DFT results

We ran r2SCAN on a neutral Cu interstitial in CrAlF6 [R-3] (32-atom cell) and found that its largest atomic shift in the host crystal is 0.138 angstrom.
When HfMgO<sub>3</sub>(10-11) surface [R-3] (13.1 Å thick layer) is calculated with mTASK (remark: doubtful), the calculated minimum direct energy gap is 6.175 eV.
When Al<sub>2</sub>Ga<sub>3</sub>PSb<sub>4</sub>(11-20) surface [R3m] (8.5 Å thick layer) is calculated with AM05, the electron affinity χ is 3.78 eV.
We ran HSE06 on the (101) surface of Ba3Sr4 [I4/mmm] (4.7 Å film) (remark: doubtful) and found that its near-Fermi-level density of states (DOS, window half-width ≈ 0.2 eV) is 1.185 states/eV per atom.
We ran PBEsol on Zn<sub>2</sub>Pt<sub>2</sub>La(100) surface [I4/mmm] (4.0 Å thick layer) (remark: doubtful) and found that its near-Fermi-level density of states (DOS, window half-width ≈ 0.2 eV) is 0.446 states/eV per atom.
When Hf<sub>Bi</sub> in anti-ThCr2Si2-type BiLa<sub>2</sub>O<sub>2</sub> (20% Hf-doped) is calculated with r²SCAN+SOC, the near-Fermi-level density of states (DOS, window half-width ≈ 0.4 eV) is 0.227 states/eV per atom.
When C<sub>P</sub> (site 2 of 2) in Ga<sub>2</sub>InPAs<sub>2</sub> [P3m1] (sublattice concentration 1/8) is calculated with HSE06 (remark: doubtful: it includes the strain energy of another functional's geometry), the substitutional energy is 3.55 eV.
When Vac<sub>I</sub><sup>0</sup> (6-fold site) in LiCsI<sub>2</sub> [P4/nmm] (64-atom host supercell) is calculated with DSH, the calculated width of the largest electronic gap close to E<sub>F</sub> is 3.501 eV, the calculated HOMO-LUMO energy gap ΔE<sub>HL</sub> is 2.075 eV, the net magnetic moment of the simulation cell (spin only) is 1 μ_B and the largest local magnetic moment (spin contribution) is 0.025 μ_B.